Simulation summary

Task: estimate the DFT-r2SCAN result for Ta at the Σ19 (116)[1-10] symmetric tilt grain boundary in bcc Mo (one solute atom per 0.61 nm²) (remark: not checked against measurements).
Answer: surface segregation energy from a substitutional site in bulk Mo, solute at its most stable site on either fracture surface (negative if bound) 0.09 eV

Q: What does DFT-PBEsol give for antipolar orthorhombic (Pbca) HfO2 with Al on 6.25% of the cation sites, Sc on 6.25% of the cation sites and compensating vacancies on 3.12% of the O sites (stress-free, one quasi-random Hf28Al2Sc2O62 cell) (remark: not checked against measurements)?
A: The smallest pseudocubic lattice constant is 4.988 angstrom, the intermediate axis length of the pseudocubic unit cell is 5.030 angstrom and the longest pseudocubic axis is 5.180 angstrom.

Task: estimate the ωB97X-D3(BJ) result for the transition state of the gas-phase reaction CoCp(CO) + Si(CH3)(OSiH3)3 → Co(Si(OSiH3)3)(CH3)Cp(CO) (singlet path; second reactant: a molecular model of a methyl; surface modeled: a low-k organosilicate) (remark: another of the model's groups binds in the highest saddle, which may lie too low).
Answer: breaking Si–C bond length 1.95 angstrom, Mayer bond index of the breaking Si···C bond 0.81, incipient Co–Si bond distance 2.43 angstrom, MBO of the forming Co–Si bond 0.44, incipient Co–C bond distance 2.13 angstrom and MBO of the forming Co–C bond 0.44

Task: estimate the r2SCAN+rVV10 result for zinc blende AlN with Zr on 18.8% of the cation sites and compensating vacancies on 6.25% of the cation sites (stress-free, one quasi-random Al36Zr9N48 cell).
Answer: cell volume per cation 22.36 Å³

Q: What does ωB97M-V//r2SCAN+rVV10 give for the reaction N-H* + SiHCl3 → N-SiHCl2* + HCl (first ligand exchange) on β-Si3N4(0001) substrate with reactive-site densities of 6.0 NH2/nm² and 6.0 NH/nm² (1.50 nm² cell) (remark: r2SCAN+rVV10 missed its lab check on barriers; a lower path may exist)?
A: The saddle-point energy relative to the separated reactants is -0.11 eV and the reverse barrier height with respect to the products in their adsorbed state is 0.67 eV.

Q: What does transition-state theory on rev-vdW-DF2//r2SCAN+rVV10 give for the reaction O-AlMe2* + N2H4 → O-AlMe(NHNH2)* + CH4 (co-reactant's ligand exchange; following O-H* + AlMe3 → O-AlMe2* + CH4; the grafted Al is bonded to one O and one OH of the surface) on α-cristobalite SiO2(101) with 4.9 single Si-OH groups per nm² (1.63 nm² cell) (remark: r2SCAN+rVV10 missed its lab check on barriers)?
A: The log10 k_ads→TS (k in s⁻¹) at 100 °C is 2.7, the log10 k_ads→TS (k in s⁻¹) at 200 °C is 4.6, the log10 k_ads→TS (k in s⁻¹) at 300 °C is 5.8 and the log10 k_ads→TS (k in s⁻¹) at 400 °C is 6.7.

Q: What does PBEsol on r2SCAN+rVV10 geometries give for an orthorhombic (Pca2_1) Hf0.5Zr0.5O2(111) ferroelectric capacitor with Ru(0001) electrodes at zero bias (6 cation planes thick, ordered alloy, hcp Ru strained to fit the film, abrupt single-domain model, polarization counted from cubic fluorite, with 1/2 O added and 1/2 H added for each outermost cation at its top interface, polarized away from the top interface) (remark: not checked against measurements)?
A: The out-of-plane electric field in the film (negative when opposite to the polarization) is -1.4 MV/cm.

Task: estimate the HSE06-D3(BJ)//r2SCAN+rVV10 result for the etch step *Zr + *OH + HF(g) → *Zr-F + H2O(g) (HF turning OH into H2O) on hydroxylated monoclinic ZrO2(-111), with 2.3 terminal OH, 2.3 bridging OH and 2.3 H2O per nm² (1.33 nm² cell) (remark: not checked against measurements; a better way to the gas may need less; no saddle was found; the barrier from the intact adsorbed state is unknown).
Answer: overall reaction barrier, taken as the greatest climb from any state to a later one on the energy profile including desorption 1.10 eV

Q: What does DD-PBE0 give for interstitial O in amorphous InGaZnO4 (at a site where it rests at charge 0 as a peroxide ion, with O bonded to Ga at 1.88 Å, Zn at 2.07 Å, and O bonded to Zn at 2.00 Å, Zn at 2.22 Å, Fermi level at the conduction band minimum, against ½O2) (remark: a learned potential made the glass; not checked against measurements, and a related check on crystals missed; one site in one model)?
A: The defect formation energy E^f[X^q] for q = 0 is 1.17 eV.

Task: estimate the PBE0-D3(BJ)//ωB97X-D3(BJ) result for vapor-phase (CF3CO)2O splitting into neutral CF3CO2 and CF3CO fragments (parent molecule: trifluoroacetic anhydride) (remark: not checked against measurements).
Answer: 0 K bond dissociation energy 3.71 eV

Task: estimate the PBEsol + Boltzmann transport with a constant mean free path result for Bi2Zr in Pnnm, no. 58 (r2SCAN structure, axes c < a < b) (remark: the same calculation in r2SCAN missed its lab check; without dispersion, so weakly bound layers or chains may lie too far apart; the mean Hall coefficient's sign depends on the scattering that is assumed; so anisotropic that a polycrystal's value can lie far from the mean).
Answer: ordinary RH (B ∥ a, B → 0, 295 K) 36.1 ×10⁻¹⁰ m³/C, weak-field ordinary Hall coefficient at 295 K with the magnetic field along the b axis -4.02 ×10⁻¹⁰ m³/C, RH (ordinary, B → 0, B ∥ c, T = 295 K, negative if electron-like) -15.3 ×10⁻¹⁰ m³/C and direction-averaged initial slope dρ_H/dB of the ordinary Hall resistivity at 295 K (negative if electron-like) 5.60 ×10⁻¹⁰ m³/C

Q: What does PBEsol on r2SCAN+rVV10 geometries give for a short-circuited Pt(001)/BaTiO3(001)/Pt(001) capacitor with a tetragonal P4mm film (17 cation planes thick, ending in BaO, at -2% biaxial strain, fcc Pt strained to fit the film, abrupt single-domain model) (remark: not checked against measurements; a band edge may be pinned at the Fermi level)?
A: The out-of-plane electric field in the film (negative when opposite to the polarization) is 1.3 MV/cm.

Task: estimate the HSE06 on r2SCAN geometries result for a Ga atom (bonded to 4 O at 1.83 to 1.87 Å) (the lower in coupling of 2 such) in amorphous Ga-Zn mixed oxide with a molar Ga-to-Zn ratio of 1:1 (defect-free, quenched sample 1) (remark: such values missed their lab check; a learned potential made the glass).
Answer: ⁷¹Ga quadrupole coupling constant (C_Q) -14.4 MHz

Q: What does r2SCAN+rVV10 give for the reaction O-H* + GaEt3 → O-GaEt2* + C2H6 (first ligand exchange) on bixbyite In2O3(111) ALD starting surface with 3.4 bridging hydroxyls (OH) per nm² (1.78 nm² cell)?
A: The Bader charge of the reacting O atom at the transition state is -1.26 e, the Bader charge of the reacting H atom at the transition state is 0.42 e, the Bader charge of the reacting Ga atom at the transition state is 1.43 e and the Bader charge of the reacting C atom at the transition state is -0.38 e.

Q: What does a collision-limit estimate on PBE0-D3(BJ) give for the gas-phase reaction SbH2Me → SbH2 + Me (remark: not checked against measurements)?
A: The log10 of the upper limit to the high-pressure-limit rate constant (s⁻¹) at 200 °C is -8.3, the log10 of the upper limit to the high-pressure-limit rate constant (s⁻¹) at 300 °C is -3.8 and the log10 of the upper limit to the high-pressure-limit rate constant (s⁻¹) at 400 °C is -0.7.

Task: estimate the DFT-r2SCAN result for interstitial aluminum (Al_i) diffusion in ditantalum nitride in P-31m, no. 162 (remark: not checked against measurements).
Answer: migration energy in the (001) plane 1.77 eV, Em (3D) 2.37 eV, E_sol of Al at the highest saddle point (μ_Al = E_bulk) 7.97 eV, energy of the true interstitial relative to the lowest-energy configuration, in which it occupies a host site 0.25 eV and migration barrier for purely interstitial diffusion, without occupying a host lattice site 1.52 eV

Task: estimate the a mean-field microkinetic model on rev-vdW-DF2 (worse than guessing on published processes) result for IrSi growth on Si-terminated IrSi(011) (unit cell with b < a < c) by thermal ALD with sequential pulses of (η5-C5H5)Ir(C2H4)2 and Si2H6 (doses: 10 Pa for 2 s then 100 Pa for 10 s, with 5 s purges) (remark: this model missed its lab check; growth from the precursor alone may be false; the model has no sink for the precursor's carbon, so any that stays limits growth; self-limited growth, off the film's composition, with solid C favoured).
Answer: net GPC (Ir, 300 °C) 1.5 atoms/nm², net GPC (Si, 300 °C) 2.5 atoms/nm², net GPC (Ir, 400 °C) 5.0 atoms/nm² and net GPC (Si, 400 °C) 8.2 atoms/nm²

Task: estimate the r2SCAN-D4//PBE0-D3(BJ) result for the gas-phase reaction GeH3(NHtBu) → GeH2 + tBuNH2 (remark: not checked against measurements).
Answer: single-step enthalpy barrier at 298 K 205.5 kJ/mol

Task: estimate the r2SCAN+rVV10 result for atomic O adsorbed on GaN(0001), with three Cl for every four top Ga atoms (coverage 0.95 per nm²) (remark: the slab has an unscreened polarization field; a bond of the surface opens).
Answer: net charge of the adsorbed species by Bader partitioning -0.81 e, vacuum level shift ΔE_vac due to adsorption 0.08 eV and unsigned net spin moment of the adsorbate by Hirshfeld population analysis 0.00 μ_B

Q: What does DFT-r2SCAN give for the F-43m phase of SiGe with P-for-Ge substitution at 6.25% of the Ge positions (doping level 1.5×10²¹ cm⁻³) (ordered alloy, periodic array of neutral dopants, at the undoped r2SCAN lattice, no spin-orbit coupling) (remark: not checked against measurements)?
A: The Fermi level relative to the conduction band minimum in the rigid-band model of the undoped host with the same number of electrons is 0.359 eV and the Fermi-level density of states N(EF) for the same number of electrons in rigid host bands is 6.9e+21 per eV per cm³.

Task: estimate the r2SCAN-D4//ωB97X-D3(BJ) result for gaseous TaOI⁻ (doublet, anion of: iodooxotantalum).
Answer: electronic energy of the quartet relative to the doublet 0.15 eV

Q: What does PBEsol + Boltzmann transport with a constant relaxation time give for antiperovskite Sc3AlC in Pm-3m (r2SCAN structure) (remark: the same calculation in r2SCAN missed its lab check on Hall coefficients for a constant mean free path; its Fermi surface is small, so slight doping could change this greatly)?
A: The ordinary RH at 295 K (low-field limit, negative if electron-like) is -243 ×10⁻¹⁰ m³/C.

Q: What does optB88-vdW//rev-vdW-DF2 give for SiH2I2(ads) on Si-terminated WSi2(112), tetragonal phase (remark: the same calculation in rev-vdW-DF2 missed its lab check)?
A: The adsorption energy E_ads (negative = bound) is -0.70 eV and the formation energy (gas-phase references: HI, SiH4, H2) is -2.07 eV.

Task: estimate the DFT-HSE06 result for freestanding GaS monolayer with one Ga vacancy (remark: such values missed their lab check).
Answer: (-2/-1) charge transition level above the VBM 3.49 eV, (-2/-1) charge transition level below the CBM -0.25 eV, CTL (-1/-2) w.r.t. vacuum -3.28 eV, (-1/+1) charge transition level above the VBM 0.98 eV, (-1/+1) charge transition level below the CBM 2.26 eV and CTL (+1/-1) w.r.t. vacuum -5.79 eV